Calculated properties

Compound; Case; Functional; Remark; Lower limit of log10 of the uptake rate on TiN(100) over that on Si3N4 at 150 °C; Lower limit of log10 of the uptake rate on TiN(100) over that on Si3N4 at 250 °C; Lower limit of log10 of the uptake rate on TiN(100) over that on Si3N4 at 350 °C; Upper limit of log10 of the uptake rate on TiN(100) over that on Si3N4 at 150 °C; Upper limit of log10 of the uptake rate on TiN(100) over that on Si3N4 at 250 °C; Upper limit of log10 of the uptake rate on TiN(100) over that on Si3N4 at 350 °C
clean TiN(100) versus NH2/NH-terminated amorphous Si3N4 (4.3 and 4.3 nm⁻², respectively); "initial uptake of tricarbonyl(1,3-cyclohexadiene)ruthenium after the inhibitor pyridine (100 Pa; a full layer wherever it stays), 10 Pa precursor partial pressure"; transition-state theory on rev-vdW-DF2//r2SCAN+rVV10 (no better than guessing on published processes); "this method missed its lab check on sticking probabilities; first steps on ideal surfaces, not a film's selectivity; one patch of a glass that a learned potential made; the limits are for a further step that takes 1 s or no time; the slab has a lower form; this approach missed its lab check on selectivity; uptake on TiN(100) is rough"; -17.0; -16.5; -16.2; -13.3; -11.1; -9.7